- N_O substitutional defect near the Al2O3/Al0.25Ga0.75N(0001) interface, 2.9 Å inside the a-Al2O3 layer, measured from interface 2 with the N-face (000-1) of Al0.25Ga0.75N, site bonded to 3 Al atoms: HSE06 hybrid DFT (remark: one site in one model; its depth differs with its charge; this method missed its lab check) isotropic 14N hyperfine splitting constant of the atom bearing the most spin density, in the +2 charge state 35.9 MHz